Simulation summary

[DFT (PBEsol)] (101) surface of α-cristobalite SiO₂ with 4.9 Q³ silanols/nm², band of the O-H stretch of hydrogen-bonded OH bonded to In and Si (one mode per cell) at the reacting site after the step O-H* + InMe3 → O-InMe2* + CH4, 1.6 nm² cell (remark: not checked against measurements; the product may have lower forms): infrared intensity (per cell, field normal to the surface) = 2.9 km/mol
[DFT (PBEsol)] clean Si(001)-2×1, band of the bend of SiH bonded to three Si (2 modes per cell) at the reacting site after the step Si2H6(g) → Si2H5* + H* (at the two atoms of one dimer (bare Si and bare Si)), 2.4 nm² cell (remark: not checked against measurements; the product may have lower forms): infrared intensity (per cell, field normal to the surface) = 0.1 km/mol